Relaxed structures from a DFT study of Cr at the coincidence interface of Rh(111) with β-Si3N4(0001)

They can include metastable forms and reference structures, such as a clean host or a free molecule. Learned potentials proposed many of the starting structures, and made any amorphous part.

A periodic cell (CrN96Rh124Si72, net moment 0.7 μB), relaxed in r2SCAN with the first 67 atoms held:
293
Lattice="13.4368 0 0 -6.7184 11.6366 0 0 0 22.7301" pbc="T T T"
Rh 10.272 2.327 1.402
Rh 6.217 4.758 1.366
Rh -0.51 6.887 1.366
Rh 3.595 9.337 1.402
Rh -5.709 11.634 1.366
Rh -0.433 11.614 1.402
Rh -0.466 2.345 1.535
Rh 4.921 2.306 1.535
Rh 8.904 4.659 1.485
Rh 2.261 6.991 1.535
Rh -1.768 9.264 1.485
Rh 6.298 9.356 1.485
Rh 11.728 0.051 1.618
Rh 7.529 2.377 1.618
Rh 0.896 9.215 1.618
Rh 3.647 0.031 1.661
Rh 8.957 0.002 1.681
Rh 2.267 2.318 1.717
Rh -1.8 4.586 1.661
Rh 0.871 4.637 1.717
Rh 3.578 4.687 1.717
Rh -3.114 6.835 1.651
Rh 4.869 7.025 1.661
Rh 7.474 7.039 1.651
Rh -4.362 9.404 1.651
N 11.208 1.064 20.898
N 2.041 1.397 20.892
N 6.912 1.42 20.898
N 4.489 4.951 20.892
N 0.186 5.294 20.892
N 8.804 5.269 20.897
N -2.246 8.872 20.897
N 6.876 9.138 20.897
N 2.033 9.158 20.898
Si 5.164 1.6 20.961
Si -1.199 2.488 20.961
Si 9.484 3.67 20.998
Si -1.53 5.523 21.014
Si 5.545 6.323 21.014
Si 2.751 7.554 20.961
Si 5.152 9.348 20.998
Si -1.201 10.26 20.998
Si -4.018 11.432 21.014
N -2.229 3.908 21.07
N 4.496 7.736 21.07
N -2.269 11.634 21.07
N 2.239 3.881 22.198
N 8.957 0.002 22.286
Si 10.708 0.246 22.33
Si 7.87 1.396 22.33
Si 1.521 2.25 22.301
N -0.155 2.424 22.279
N 4.697 2.535 22.279
Si 4.01 4.075 22.301
Si 1.185 5.318 22.301
N 2.175 6.682 22.279
N -4.48 7.76 22.282
Si 1.574 10 22.33
N 9.006 2.753 22.417
Si 8.342 6.039 22.371
N 6.59 6.101 22.415
N -1.86 6.539 22.415
Si -2.683 8.087 22.371
Si 7.775 9.152 22.371
N 4.597 10.22 22.417
N -0.169 10.305 22.417
N -4.733 10.638 22.415
Rh 6.282 1.534 3.693
Rh 11.62 1.552 3.691
Rh 4.962 3.884 3.748
Rh -3.104 8.519 3.749
Rh 2.249 8.557 3.692
Rh 7.609 8.572 3.749
Rh 0.886 1.536 3.768
Rh 3.625 1.559 3.829
Rh 8.955 1.564 3.796
Rh -0.478 3.841 3.817
Rh 7.606 3.889 3.808
Rh 10.295 3.858 3.804
Rh -1.781 6.193 3.795
Rh 0.883 6.223 3.763
Rh 3.559 6.244 3.829
Rh 6.253 6.205 3.797
Rh 8.927 6.185 3.752
Rh -0.452 8.52 3.808
Rh 4.91 8.55 3.798
Rh -4.473 10.876 3.785
Rh -1.775 10.87 3.805
Rh 0.883 10.854 3.797
Rh 3.593 10.858 3.803
Rh 6.284 10.867 3.811
Rh 2.241 3.875 3.881
Rh -4.481 7.761 5.884
Rh 2.223 0.798 5.962
Rh 4.947 0.788 5.987
Rh 7.619 0.789 5.955
Rh 10.31 0.765 5.957
Rh 12.978 0.781 5.982
Rh 0.887 3.099 6.035
Rh 3.576 3.08 6.035
Rh 6.271 3.087 5.984
Rh 8.965 3.114 5.99
Rh 11.645 3.076 5.993
Rh -0.427 5.433 5.956
Rh 2.252 5.443 6.015
Rh 4.921 5.405 5.955
Rh 7.601 5.425 5.968
Rh 10.297 5.43 5.965
Rh -1.788 7.752 5.963
Rh 0.903 7.767 5.98
Rh 3.563 7.773 5.988
Rh 6.276 7.765 5.96
Rh -5.82 10.097 5.973
Rh -3.135 10.083 5.97
Rh -0.461 10.086 5.992
Rh 2.222 10.082 5.958
Rh 4.932 10.076 5.994
Rh 0.882 0.028 8.134
Rh 3.549 0.046 8.1
Rh 6.269 4.623 8.134
Rh -1.749 4.664 8.1
Rh -3.178 7.002 8.133
Rh -0.439 7.005 8.135
Rh 4.924 6.953 8.095
Rh 7.653 7.004 8.129
Rh -4.477 9.267 8.131
Rh 2.24 11.635 8.135
Rh 6.271 0.044 8.154
Cr 2.22 2.336 8.2
Rh 10.324 2.305 8.158
Rh 7.662 2.368 8.193
Rh 3.583 4.635 8.166
Rh 0.908 4.653 8.167
Rh 8.992 4.672 8.18
Rh -1.818 9.318 8.18
Rh 0.84 9.317 8.192
Rh 3.544 9.287 8.158
Rh 6.261 9.259 8.181
Rh 4.951 11.586 8.195
Rh -0.42 2.325 8.27
Rh 4.912 2.343 8.265
Rh 2.226 6.965 8.268
Rh 6.332 6.194 10.18
Rh -1.826 6.263 10.183
Rh -4.516 10.804 10.179
Rh 9.007 1.552 10.331
Rh 10.474 3.839 10.295
Rh 2.243 3.853 10.292
Rh 4.807 8.4 10.298
Rh 3.568 10.811 10.328
Rh 0.867 10.893 10.322
Rh -1.838 11.011 10.29
Rh 11.639 1.402 10.362
Rh 6.402 1.614 10.361
Rh 2.113 8.599 10.363
Rh 6.265 10.773 10.442
Rh 0.945 1.474 10.476
Rh 3.539 1.675 10.474
Rh -0.294 3.824 10.518
Rh 4.971 3.93 10.515
Rh 7.682 3.91 10.456
Rh 3.469 6.09 10.514
Rh 0.808 6.207 10.499
Rh 8.986 6.208 10.456
Rh 7.594 8.497 10.468
Rh -3.154 8.559 10.47
Rh -0.513 8.571 10.451
N 2.073 1.367 12.277
Si 9.306 3.693 12.326
N 4.488 4.997 12.274
N 0.141 5.268 12.275
N 8.633 5.279 12.284
Si -1.582 5.556 12.315
Si 5.599 6.345 12.312
N -2.176 8.725 12.292
N 6.969 9.277 12.286
Si 5.258 9.484 12.326
Si -1.138 10.1 12.328
Si -4.025 11.375 12.313
N 11.239 1.209 12.39
N 6.776 1.363 12.389
Si 5.09 1.566 12.361
Si -1.196 2.583 12.37
N 11.074 3.949 12.384
Si 2.827 7.498 12.368
N 4.596 7.824 12.383
N 2.15 9.059 12.389
N -2.242 11.509 12.373
N 8.959 -0.001 13.615
N 2.237 3.878 13.585
Si 10.7 0.243 13.676
Si 7.879 1.385 13.677
Si 1.557 2.276 13.674
Si 3.962 4.091 13.674
Si 1.19 5.266 13.675
Si 8.231 6.168 13.71
N 8.955 7.758 13.664
Si -2.743 7.927 13.713
Si 7.942 9.182 13.71
Si 1.579 10.008 13.674
N -0.175 2.51 13.77
N 4.633 2.477 13.763
N 8.876 2.83 13.754
N 6.513 6.344 13.781
N -2.036 6.35 13.783
N 2.255 6.653 13.769
N -0.172 10.153 13.752
N 4.73 10.292 13.753
N -4.479 10.579 13.781
N 2.007 1.418 15.149
N 4.484 4.91 15.148
N 0.221 5.31 15.149
N 4.489 0.001 15.152
N 11.198 1.044 15.168
N 6.934 1.419 15.167
Si 5.192 1.614 15.181
Si -1.2 2.455 15.185
Si 9.433 3.687 15.176
N 11.189 3.87 15.155
N 8.723 5.297 15.16
Si -1.531 5.478 15.194
Si 5.505 6.344 15.192
Si 2.722 7.57 15.184
N 4.471 7.768 15.153
N -2.232 8.788 15.163
N 2.02 9.175 15.167
N 6.942 9.191 15.161
Si 5.192 9.381 15.175
Si -1.192 10.207 15.175
Si -3.979 11.454 15.192
N 8.957 0.001 16.59
Si 10.703 0.193 16.598
Si 7.917 1.417 16.598
Si 1.529 2.269 16.593
N -0.222 2.444 16.621
N 4.712 2.468 16.618
N 8.939 2.852 16.625
N 2.238 3.88 16.578
Si 3.987 4.071 16.593
Si 1.198 5.299 16.594
Si 8.246 6.149 16.605
N -2.006 6.342 16.633
N 6.492 6.324 16.631
N 2.224 6.728 16.621
N -4.48 7.759 16.603
Si -2.732 7.949 16.607
Si 7.918 9.178 16.606
Si 1.532 10.029 16.597
N -0.222 10.198 16.624
N 4.715 10.227 16.624
N -4.49 10.61 16.632
N 11.211 1.027 18.045
N 2 1.41 18.04
N 6.941 1.44 18.045
N 4.497 4.909 18.039
N 0.218 5.322 18.04
N 8.721 5.29 18.049
N -2.225 8.79 18.05
N 2 9.173 18.045
N 6.936 9.197 18.049
N 4.476 0 18.085
Si 5.187 1.61 18.061
Si -1.202 2.461 18.062
Si 9.449 3.688 18.073
N -2.241 3.882 18.086
Si -1.534 5.494 18.086
Si 5.522 6.34 18.085
Si 2.73 7.569 18.061
N 4.48 7.758 18.086
Si 5.185 9.368 18.073
Si -1.201 10.221 18.073
Si -3.992 11.443 18.085
N 8.957 0.002 19.508
Si 10.706 0.184 19.48
Si 7.924 1.425 19.48
Si 1.523 2.269 19.476
N -0.226 2.453 19.494
N 4.708 2.46 19.493
N 8.961 2.845 19.524
N 2.239 3.881 19.489
Si 3.992 4.067 19.476
Si 1.201 5.306 19.476
Si 8.257 6.146 19.492
N 6.507 6.319 19.532
N -2.008 6.358 19.533
N 2.234 6.729 19.494
N -4.48 7.759 19.514
Si -2.733 7.96 19.493
Si 7.909 9.172 19.492
Si 1.523 10.032 19.48
N -0.226 10.22 19.523
N 4.698 10.213 19.523
N -4.503 10.601 19.532

A periodic cell (CrN96Rh124Si72, net moment 1 μB), relaxed in r2SCAN with the first 67 atoms held:
293
Lattice="13.4368 0 0 -6.7184 11.6366 0 0 0 22.7301" pbc="T T T"
Rh 10.272 2.327 1.402
Rh 6.217 4.758 1.366
Rh -0.51 6.887 1.366
Rh 3.595 9.337 1.402
Rh -5.709 11.634 1.366
Rh -0.433 11.614 1.402
Rh -0.466 2.345 1.535
Rh 4.921 2.306 1.535
Rh 8.904 4.659 1.485
Rh 2.261 6.991 1.535
Rh -1.768 9.264 1.485
Rh 6.298 9.356 1.485
Rh 11.728 0.051 1.618
Rh 7.529 2.377 1.618
Rh 0.896 9.215 1.618
Rh 3.647 0.031 1.661
Rh 8.957 0.002 1.681
Rh 2.267 2.318 1.717
Rh -1.8 4.586 1.661
Rh 0.871 4.637 1.717
Rh 3.578 4.687 1.717
Rh -3.114 6.835 1.651
Rh 4.869 7.025 1.661
Rh 7.474 7.039 1.651
Rh -4.362 9.404 1.651
N 11.208 1.064 20.898
N 2.041 1.397 20.892
N 6.912 1.42 20.898
N 4.489 4.951 20.892
N 0.186 5.294 20.892
N 8.804 5.269 20.897
N -2.246 8.872 20.897
N 6.876 9.138 20.897
N 2.033 9.158 20.898
Si 5.164 1.6 20.961
Si -1.199 2.488 20.961
Si 9.484 3.67 20.998
Si -1.53 5.523 21.014
Si 5.545 6.323 21.014
Si 2.751 7.554 20.961
Si 5.152 9.348 20.998
Si -1.201 10.26 20.998
Si -4.018 11.432 21.014
N -2.229 3.908 21.07
N 4.496 7.736 21.07
N -2.269 11.634 21.07
N 2.239 3.881 22.198
N 8.957 0.002 22.286
Si 10.708 0.246 22.33
Si 7.87 1.396 22.33
Si 1.521 2.25 22.301
N -0.155 2.424 22.279
N 4.697 2.535 22.279
Si 4.01 4.075 22.301
Si 1.185 5.318 22.301
N 2.175 6.682 22.279
N -4.48 7.76 22.282
Si 1.574 10 22.33
N 9.006 2.753 22.417
Si 8.342 6.039 22.371
N 6.59 6.101 22.415
N -1.86 6.539 22.415
Si -2.683 8.087 22.371
Si 7.775 9.152 22.371
N 4.597 10.22 22.417
N -0.169 10.305 22.417
N -4.733 10.638 22.415
Rh 6.285 1.535 3.694
Rh 11.618 1.553 3.689
Rh 8.928 6.186 3.747
Rh -3.101 8.519 3.745
Rh 2.249 8.558 3.692
Rh 0.883 1.532 3.762
Rh 3.629 1.555 3.823
Rh 8.955 1.566 3.796
Rh -0.469 3.839 3.828
Rh 4.949 3.881 3.764
Rh 7.604 3.891 3.81
Rh 10.299 3.859 3.803
Rh -1.781 6.193 3.792
Rh 0.883 6.226 3.761
Rh 3.56 6.247 3.826
Rh 6.252 6.203 3.791
Rh -0.449 8.52 3.807
Rh 4.909 8.551 3.794
Rh 7.608 8.572 3.752
Rh -4.475 10.879 3.79
Rh -1.774 10.869 3.804
Rh 0.883 10.857 3.796
Rh 3.594 10.86 3.802
Rh 6.284 10.866 3.805
Rh 2.24 3.878 3.876
Rh -4.479 7.76 5.879
Rh 2.224 0.789 5.95
Rh 4.956 0.79 5.984
Rh 7.623 0.791 5.956
Rh 10.309 0.766 5.959
Rh 12.974 0.78 5.975
Rh 0.875 3.106 6.014
Rh 3.594 3.084 6.015
Rh 6.277 3.089 5.982
Rh 8.966 3.115 5.992
Rh 11.642 3.077 5.992
Rh -0.428 5.439 5.954
Rh 2.253 5.449 6.011
Rh 4.925 5.413 5.954
Rh 7.606 5.429 5.962
Rh 10.296 5.434 5.966
Rh -1.785 7.754 5.967
Rh 0.904 7.77 5.98
Rh 3.565 7.778 5.986
Rh 6.275 7.769 5.961
Rh -5.822 10.092 5.973
Rh -3.129 10.083 5.954
Rh -0.457 10.089 5.989
Rh 2.222 10.084 5.957
Rh 4.925 10.08 5.98
Rh 0.878 0.005 8.13
Rh 3.557 0.026 8.09
Rh 8.962 0.002 8.136
Rh 6.279 4.634 8.137
Rh -1.752 4.668 8.1
Rh 4.925 6.949 8.096
Rh -3.18 7.01 8.136
Rh -0.43 6.998 8.133
Rh 7.653 7.006 8.117
Rh -4.479 9.265 8.13
Rh 6.273 0.047 8.157
Rh 2.23 2.322 8.167
Rh 10.336 2.308 8.156
Rh 7.652 2.377 8.197
Rh 3.593 4.647 8.162
Rh 0.902 4.667 8.163
Rh 8.993 4.674 8.183
Rh -1.824 9.335 8.179
Rh 0.84 9.321 8.188
Rh 3.551 9.292 8.157
Rh 6.277 9.263 8.196
Rh 4.951 11.582 8.191
Rh -0.426 2.321 8.273
Rh 4.925 2.346 8.274
Rh 2.23 6.969 8.269
Rh 6.332 6.227 10.181
Rh -1.825 6.271 10.185
Rh -4.523 10.799 10.176
Rh 9.006 1.564 10.328
Rh 10.484 3.835 10.297
Rh 2.244 3.876 10.296
Rh 4.806 8.404 10.291
Rh 3.57 10.816 10.326
Rh 0.869 10.905 10.321
Rh -1.848 11.021 10.293
Rh 11.637 1.417 10.362
Rh 6.401 1.627 10.367
Rh -0.495 8.58 10.434
Rh 2.105 8.613 10.366
Rh 6.273 10.762 10.417
Rh 0.94 1.459 10.51
Rh 3.562 1.71 10.517
Rh -0.288 3.825 10.519
Rh 4.982 3.948 10.513
Rh 7.689 3.933 10.467
Rh 3.473 6.1 10.516
Rh 0.811 6.211 10.506
Rh 8.984 6.234 10.457
Rh -3.154 8.558 10.459
Cr 7.597 8.508 10.58
N 2.08 1.353 12.28
Si 9.311 3.688 12.326
N 4.494 4.998 12.276
N 0.142 5.267 12.275
N 8.631 5.274 12.278
Si -1.581 5.553 12.314
Si 5.601 6.353 12.314
N -2.196 8.717 12.296
N 6.981 9.229 12.308
Si 5.275 9.481 12.326
Si -1.146 10.078 12.326
Si -4.027 11.351 12.316
N 11.235 1.208 12.39
N 6.768 1.358 12.39
Si 5.077 1.546 12.373
Si -1.19 2.575 12.37
N 11.079 3.945 12.384
Si 2.828 7.498 12.368
N 4.594 7.827 12.388
N 2.144 9.056 12.389
N -2.244 11.488 12.383
N 2.239 3.873 13.582
N 2.238 11.632 13.615
Si 10.699 0.238 13.675
Si 7.876 1.382 13.676
Si 1.56 2.27 13.675
Si 3.965 4.087 13.674
Si 1.192 5.262 13.675
Si 8.227 6.156 13.712
N 8.952 7.745 13.674
Si -2.747 7.918 13.718
Si 7.94 9.169 13.735
Si 1.575 10.004 13.675
N -0.172 2.503 13.771
N 4.632 2.471 13.77
N 8.875 2.827 13.753
N -2.036 6.344 13.784
N 6.511 6.338 13.785
N 2.256 6.649 13.769
N -0.176 10.143 13.75
N 4.737 10.29 13.751
N -4.487 10.571 13.791
N 4.483 4.906 15.149
N 0.222 5.305 15.149
N 11.197 1.039 15.168
N 2.008 1.414 15.151
N 6.933 1.415 15.168
Si 5.191 1.61 15.186
Si -1.2 2.449 15.186
Si 9.434 3.68 15.177
N 11.19 3.864 15.155
N 8.722 5.289 15.162
Si -1.53 5.472 15.194
Si 5.504 6.34 15.194
Si 2.722 7.566 15.184
N 4.471 7.765 15.155
N -2.235 8.782 15.165
N 2.02 9.172 15.167
N 6.939 9.184 15.177
Si 5.19 9.379 15.178
Si -1.193 10.202 15.175
Si -3.98 11.449 15.197
N -2.23 11.633 15.155
Si 10.702 0.191 16.599
Si 7.917 1.413 16.599
Si 1.529 2.266 16.594
N -0.221 2.439 16.622
N 4.712 2.465 16.622
N 8.94 2.847 16.626
N 2.238 3.877 16.578
Si 3.987 4.068 16.594
Si 1.198 5.296 16.594
Si 8.246 6.145 16.606
N -2.006 6.338 16.633
N 6.492 6.32 16.633
N 2.223 6.725 16.621
N 8.956 7.755 16.608
Si -2.732 7.944 16.609
Si 7.918 9.174 16.616
Si 1.531 10.026 16.597
N -0.222 10.194 16.624
N 4.713 10.224 16.626
N -4.491 10.606 16.638
N 2.237 11.634 16.591
N 11.21 1.025 18.045
N 2.001 1.408 18.041
N 6.941 1.438 18.046
N 4.496 4.907 18.039
N 0.218 5.319 18.04
N 8.721 5.287 18.05
N 2 9.171 18.045
Si 5.188 1.608 18.063
Si -1.203 2.459 18.062
Si 9.449 3.686 18.074
N -2.241 3.88 18.087
Si -1.534 5.491 18.086
Si 5.522 6.338 18.086
Si 2.73 7.567 18.062
N 4.48 7.756 18.087
N -2.224 8.787 18.05
N 6.935 9.195 18.055
Si 5.184 9.366 18.075
Si -1.201 10.219 18.073
Si -3.991 11.441 18.088
N -2.242 11.634 18.087
N 8.957 0 19.508
Si 10.706 0.183 19.481
Si 7.924 1.424 19.481
Si 1.523 2.268 19.476
N -0.226 2.451 19.494
N 4.707 2.459 19.494
N 8.961 2.843 19.525
N 2.238 3.88 19.49
Si 3.992 4.066 19.476
Si 1.2 5.305 19.476
Si 8.257 6.144 19.492
N 6.508 6.317 19.532
N -2.008 6.357 19.532
N 2.234 6.728 19.494
N -4.48 7.758 19.515
Si -2.733 7.959 19.494
Si 7.91 9.171 19.495
Si 1.522 10.031 19.48
N -0.225 10.219 19.523
N 4.697 10.212 19.524
N -4.502 10.599 19.534

A periodic cell (CrN96Rh124Si72, net moment 0.7 μB), relaxed in r2SCAN with the first 67 atoms held:
293
Lattice="13.4368 0 0 -6.7184 11.6366 0 0 0 22.7301" pbc="T T T"
Rh 10.272 2.327 1.402
Rh 6.217 4.758 1.366
Rh -0.51 6.887 1.366
Rh 3.595 9.337 1.402
Rh -5.709 11.634 1.366
Rh -0.433 11.614 1.402
Rh -0.466 2.345 1.535
Rh 4.921 2.306 1.535
Rh 8.904 4.659 1.485
Rh 2.261 6.991 1.535
Rh -1.768 9.264 1.485
Rh 6.298 9.356 1.485
Rh 11.728 0.051 1.618
Rh 7.529 2.377 1.618
Rh 0.896 9.215 1.618
Rh 3.647 0.031 1.661
Rh 8.957 0.002 1.681
Rh 2.267 2.318 1.717
Rh -1.8 4.586 1.661
Rh 0.871 4.637 1.717
Rh 3.578 4.687 1.717
Rh -3.114 6.835 1.651
Rh 4.869 7.025 1.661
Rh 7.474 7.039 1.651
Rh -4.362 9.404 1.651
N 11.208 1.064 20.898
N 2.041 1.397 20.892
N 6.912 1.42 20.898
N 4.489 4.951 20.892
N 0.186 5.294 20.892
N 8.804 5.269 20.897
N -2.246 8.872 20.897
N 6.876 9.138 20.897
N 2.033 9.158 20.898
Si 5.164 1.6 20.961
Si -1.199 2.488 20.961
Si 9.484 3.67 20.998
Si -1.53 5.523 21.014
Si 5.545 6.323 21.014
Si 2.751 7.554 20.961
Si 5.152 9.348 20.998
Si -1.201 10.26 20.998
Si -4.018 11.432 21.014
N -2.229 3.908 21.07
N 4.496 7.736 21.07
N -2.269 11.634 21.07
N 2.239 3.881 22.198
N 8.957 0.002 22.286
Si 10.708 0.246 22.33
Si 7.87 1.396 22.33
Si 1.521 2.25 22.301
N -0.155 2.424 22.279
N 4.697 2.535 22.279
Si 4.01 4.075 22.301
Si 1.185 5.318 22.301
N 2.175 6.682 22.279
N -4.48 7.76 22.282
Si 1.574 10 22.33
N 9.006 2.753 22.417
Si 8.342 6.039 22.371
N 6.59 6.101 22.415
N -1.86 6.539 22.415
Si -2.683 8.087 22.371
Si 7.775 9.152 22.371
N 4.597 10.22 22.417
N -0.169 10.305 22.417
N -4.733 10.638 22.415
Rh 6.284 1.53 3.696
Rh 11.617 1.551 3.69
Rh -3.102 8.52 3.75
Rh 2.246 8.559 3.693
Rh 7.608 8.571 3.75
Rh 0.879 1.531 3.761
Rh 3.621 1.555 3.819
Rh 8.958 1.567 3.791
Rh -0.471 3.839 3.829
Rh 4.947 3.877 3.766
Rh 7.601 3.885 3.808
Rh 10.296 3.857 3.802
Rh -1.782 6.191 3.789
Rh 0.881 6.224 3.761
Rh 3.557 6.246 3.826
Rh 6.251 6.203 3.793
Rh 8.926 6.185 3.75
Rh -0.451 8.514 3.799
Rh 4.906 8.551 3.797
Rh -4.472 10.878 3.794
Rh -1.771 10.868 3.81
Rh 0.88 10.855 3.803
Rh 3.59 10.859 3.804
Rh 6.282 10.865 3.809
Rh 2.236 3.875 3.873
Rh 8.955 7.759 5.882
Rh 2.223 0.788 5.952
Rh 4.958 0.777 6.007
Rh 7.607 0.782 5.978
Rh 10.302 0.764 5.959
Rh 12.968 0.781 5.975
Rh 0.873 3.103 6.015
Rh 3.592 3.08 6.015
Rh 6.273 3.081 5.983
Rh 8.961 3.111 5.992
Rh 11.636 3.074 5.991
Rh -0.432 5.441 5.954
Rh 2.248 5.446 6.006
Rh 4.921 5.407 5.954
Rh 7.602 5.424 5.965
Rh 10.294 5.431 5.962
Rh -1.786 7.754 5.966
Rh 0.899 7.772 5.98
Rh 3.559 7.776 5.988
Rh 6.272 7.764 5.961
Rh -5.822 10.094 5.971
Rh -3.132 10.081 5.969
Rh -0.464 10.101 6.013
Rh 2.215 10.084 5.96
Rh 4.926 10.076 5.994
Rh 0.86 0.009 8.133
Rh 3.555 0.025 8.094
Rh 6.269 4.625 8.136
Rh -1.754 4.666 8.098
Rh 4.917 6.944 8.095
Rh -3.185 6.994 8.133
Rh -0.432 7.003 8.133
Rh 7.646 7.006 8.128
Rh -4.48 9.263 8.134
Rh 2.221 11.635 8.135
Cr 6.291 0.038 8.214
Rh 2.231 2.32 8.166
Rh 10.33 2.303 8.159
Rh 7.642 2.358 8.189
Rh 0.897 4.666 8.161
Rh 3.581 4.652 8.16
Rh 8.996 4.679 8.18
Rh -1.824 9.348 8.184
Rh 0.826 9.332 8.189
Rh 3.538 9.29 8.158
Rh 6.262 9.268 8.182
Rh 4.956 11.584 8.197
Rh -0.431 2.324 8.272
Rh 4.926 2.323 8.263
Rh 2.231 6.958 8.269
Rh 6.334 6.201 10.18
Rh -1.826 6.268 10.182
Rh -4.525 10.807 10.18
Rh 6.392 1.624 10.348
Rh 8.998 1.556 10.326
Rh 10.469 3.843 10.294
Rh 2.241 3.875 10.292
Rh 4.806 8.405 10.295
Rh 3.562 10.815 10.324
Rh 0.844 10.909 10.307
Rh -1.858 11.005 10.272
Rh 11.633 1.406 10.363
Rh 7.681 3.914 10.442
Rh -0.518 8.584 10.44
Rh 2.112 8.605 10.357
Rh 0.933 1.47 10.511
Rh 3.551 1.7 10.508
Rh -0.297 3.83 10.515
Rh 4.981 3.951 10.504
Rh 3.462 6.1 10.52
Rh 0.805 6.215 10.504
Rh 8.985 6.211 10.462
Rh 7.594 8.5 10.469
Rh -3.161 8.56 10.47
Rh 6.26 10.779 10.457
N 2.081 1.365 12.278
Si 9.307 3.697 12.326
N 4.491 4.997 12.275
N 0.141 5.271 12.276
N 8.641 5.285 12.29
Si -1.583 5.556 12.314
Si 5.599 6.347 12.313
N -2.18 8.724 12.292
N 6.97 9.275 12.288
Si 5.259 9.484 12.328
Si -1.139 10.096 12.328
Si -4.019 11.368 12.313
N 11.237 1.211 12.39
N 6.774 1.347 12.382
Si 5.086 1.554 12.366
Si -1.19 2.579 12.367
N 11.077 3.947 12.381
Si 2.825 7.502 12.367
N 4.596 7.826 12.382
N 2.149 9.064 12.384
N -2.239 11.501 12.381
N 8.959 -0.001 13.614
N 2.239 3.879 13.585
Si 10.698 0.244 13.676
Si 7.876 1.383 13.672
Si 1.559 2.277 13.676
Si 3.965 4.09 13.674
Si 1.191 5.268 13.675
Si 8.232 6.17 13.713
N 8.955 7.759 13.668
Si -2.743 7.927 13.714
Si 7.942 9.182 13.713
Si 1.579 10.008 13.674
N -0.173 2.509 13.77
N 4.637 2.475 13.766
N 8.872 2.831 13.75
N -2.037 6.35 13.783
N 6.513 6.346 13.782
N 2.254 6.655 13.769
N -0.172 10.149 13.752
N 4.73 10.292 13.753
N -4.48 10.58 13.783
N 2.009 1.418 15.15
N 4.485 4.91 15.148
N 0.222 5.309 15.149
N 4.49 0 15.155
N 11.198 1.044 15.168
N 6.934 1.418 15.166
Si 5.193 1.613 15.184
Si -1.2 2.455 15.184
Si 9.432 3.686 15.174
N 11.189 3.869 15.153
N 8.723 5.297 15.162
Si -1.531 5.477 15.193
Si 5.506 6.344 15.193
Si 2.723 7.57 15.184
N 4.472 7.768 15.154
N -2.232 8.787 15.164
N 2.022 9.175 15.167
N 6.941 9.192 15.162
Si 5.192 9.382 15.176
Si -1.191 10.206 15.175
Si -3.978 11.453 15.193
N 8.957 0.001 16.59
Si 10.703 0.193 16.598
Si 7.917 1.417 16.597
Si 1.53 2.269 16.594
N -0.221 2.443 16.621
N 4.713 2.468 16.62
N 8.94 2.851 16.624
N 2.238 3.88 16.578
Si 3.988 4.071 16.593
Si 1.198 5.299 16.593
Si 8.246 6.149 16.607
N -2.006 6.342 16.633
N 6.492 6.324 16.632
N 2.224 6.728 16.621
N -4.48 7.759 16.605
Si -2.732 7.948 16.607
Si 7.918 9.178 16.607
Si 1.532 10.029 16.597
N -0.221 10.197 16.625
N 4.715 10.227 16.625
N -4.49 10.61 16.633
N 11.211 1.027 18.045
N 2 1.41 18.04
N 6.941 1.44 18.045
N 4.497 4.909 18.039
N 0.218 5.321 18.04
N 8.721 5.29 18.049
N -2.224 8.789 18.05
N 2 9.173 18.045
N 6.936 9.197 18.049
N 4.477 0 18.086
Si 5.188 1.609 18.061
Si -1.202 2.461 18.062
Si 9.449 3.688 18.072
N -2.241 3.882 18.086
Si -1.534 5.494 18.085
Si 5.522 6.34 18.085
Si 2.73 7.569 18.062
N 4.48 7.758 18.086
Si 5.185 9.368 18.073
Si -1.2 10.221 18.073
Si -3.991 11.443 18.085
N 8.957 0.002 19.508
Si 10.706 0.184 19.48
Si 7.924 1.425 19.48
Si 1.523 2.269 19.476
N -0.226 2.453 19.494
N 4.708 2.46 19.494
N 8.961 2.845 19.523
N 2.239 3.881 19.49
Si 3.992 4.067 19.476
Si 1.2 5.306 19.476
Si 8.257 6.146 19.492
N 6.508 6.319 19.532
N -2.008 6.358 19.532
N 2.234 6.729 19.494
N -4.48 7.759 19.514
Si -2.733 7.96 19.493
Si 7.909 9.172 19.493
Si 1.523 10.032 19.48
N -0.225 10.22 19.524
N 4.698 10.213 19.524
N -4.503 10.6 19.533
